Compound; Symmetry; Theory; Incompressibility [GPa]
rhombohedral MgSi10C10; R3m; GGA-PBEsol; 203